crystal; symmetry; functional; remark; result
Rh2RaSi2; #139; DFT-r2SCAN; -; net magnetic moment μ 0.00 Bohr magnetons per atom
1T-ZrTe2; #164; r2SCAN with spin-orbit coupling; -; signed inversion gap at the r2SCAN level (positive if normal, negative if inverted) 0.12 eV
In2TaTi3C2; #156; isotropic Eliashberg theory in PBEsol; -; isotropic Eliashberg Tc 0.0 K
ZnSO4; I-4; DFT-HSE06; -; calculated bandgap energy 6.69 eV
CaLa2SnO6; R-3; DFT-r2SCAN; -; "electron density-of-states effective mass 0.80 m0; lightest principal electron mass 0.66 m0; electron effective mass in the heaviest direction 1.04 m0; splitting between the lowest and next conduction bands at the conduction band minimum 0.12 eV; DOS effective mass md* for holes 3.15 m0; hole effective mass in the lightest direction 1.29 m0"
CsSbCO3F2; #2; at 0 K, the Pockels tensor; -; "largest component of the clamped Pockels tensor 0.00 pm/V; maximum clamped n³r/ε (ε along the applied field) 0.00 pm/V; constant-strain EO figure of merit n³r in the most favorable direction 0.0 pm/V"
Ba2KNH2; #166; G0W0 with spin-orbit coupling; -; calculated bandgap energy 2.80 eV
Hg3Ga2S2Br4; P-1; r2SCAN+rVV10; -; "D_calc 6.13 g/cm^3; E_compound − E_competing phases -5 meV atom⁻¹; E_coh 2.52 eV per atom"
NaCa3N; R3m; DFT-PBEsol; -; room-temperature resistivity 10.9 μΩ cm
AuHgRbSe2; #49; DFT-HSE06; -; calculated bandgap energy 2.24 eV
MgGeN2; #26; DFT-r2SCAN; -; heat of formation -0.70 eV per atom
Mg4Al4Si3; Immm; DFT-PBEsol; -; "D_calc 2.42 g/cm^3; density of states at the Fermi level 0.39 per eV per atom"
Sn8GaGe; #82; DFT-r2SCAN; -; average volume per atom 32.6 A^3/atom
PtK2H4; #136; r2SCAN+rVV10; -; "D_calc 3.75 g/cm^3; E_compound − E_competing phases -27 meV atom⁻¹; E_coh 2.95 eV per atom"
Be2AuTi2; #127; DFT-r2SCAN; -; heat of formation -0.38 eV per atom
TiNi2Si2; I4/mmm; DFT-r2SCAN; the magnetic order is undecided; "maximum local moment m_max 0.12 Bohr magnetons; μ_0M_s 0.07 T; magnitude of the spin polarization at the Fermi level 15 %; energy of the lowest non-ferromagnetic order relative to the ferromagnetic state 1 meV per magnetic atom"